Compound & System & Method & Remark & Result \\
\hline
amorphous HfO₂ surface bearing 6.7 OH groups per nm² & reaction O-H* + HfCl4 → O-HfCl3* + HCl at a full inhibitor layer of octylphosphonic acid (bound by OctPO3H2 + OH* → PC8H17O3* + H* + H2O; 5.0 per nm²), surface cell area 1.19 nm², p = 10 Pa & transition-state theory on ωB97M-V//r2SCAN+rVV10 & not checked against measurements; a surface atom is drawn up, over an unknown barrier; from a constrained structure, not a true saddle; one patch of a glass that a learned potential made; the final products' energy is unknown; the reference layer relaxed to a lower form; with estimated vibrations & log10 of the net rate per site in s⁻¹ at 150 °C, ignoring competing reactions -57.6; log10 of the net rate per site in s⁻¹ at 250 °C, ignoring competing reactions -46.9; log10 of the net rate per site in s⁻¹ at 350 °C, ignoring competing reactions -39.5 \\
amorphous SiO₂ surface bearing 4.1 OH groups per nm² & reaction O-[C10H23Si]* + MoCl5 → O-MoCl4* + [C10H23Si]Cl at a full inhibitor layer of (dimethylamino)dimethyl(octyl)silane (bound by SiMe2(nOct)(NMe2) + H* → SiC10H23* + C2H7N; 2.8 per nm²), less one molecule per cell,, surface cell area 1.45 nm², p = 10 Pa & transition-state theory on r2SCAN+rVV10 & not checked against measurements; one patch of a glass that a learned potential made; the reference layer relaxed to a lower form; the slab has a lower form; with estimated vibrations & log10 of the net rate per site in s⁻¹ at 250 °C, ignoring competing reactions -23.4; log10 of the net rate per site in s⁻¹ at 400 °C, ignoring competing reactions -18.7; log10 of the net rate per site in s⁻¹ at 550 °C, ignoring competing reactions -15.6 \\